According to r2SCAN+rVV10, Sr<sub>5</sub>P<sub>3</sub> in P6<sub>3</sub>/mcm, #193 has a nearest-neighbour bond length d(Sr–P) of 3.02 angstrom. At the r2SCAN+rVV10 level, Bi<sub>6</sub>Au<sub>2</sub>PtRh in P2<sub>1</sub>/c, #14 shows a V<sub>zz</sub>(Pt) of -7.57 ×10²¹ V/m², an asymmetry parameter of the electric field gradient at Pt of 0.74, a V<sub>zz</sub>(Au) of 6.79 ×10²¹ V/m² and an asymmetry parameter of the electric field gradient at Au of 0.84. According to r2SCAN with spin–orbit coupling, Co<sub>7</sub>Fe<sub>2</sub>Hf<sub>3</sub> in R-3m, #166 has a magnetic anisotropy energy density of 0.82 MJ/m³, a magneto-crystalline anisotropy energy E<sub>MCA</sub> of 0.091 meV per magnetic atom, an anisotropy field B<sub>a</sub> of 2.1 T, a magnetic hardness parameter κ of 1.05 and a theoretical maximum energy product of 186 kJ/m³. At the r2SCAN with spin–orbit coupling level, Fe<sub>6</sub>CN in R-3, #148 shows a m<sub>L</sub>(Fe) with spins along the c direction of 0.052 μB, a m<sub>L</sub>(C) with spins along the c direction of -0.002 μB, a m<sub>L</sub>(Fe) with spins along the a direction of 0.052 μB and a m<sub>L</sub>(C) with spins along the a direction of -0.002 μB.